Simulation summary

PET-MAD-S 1.6 (machine-learned potential) run on D023-ZrGa3 finished: volume = 17.1 Å³/atom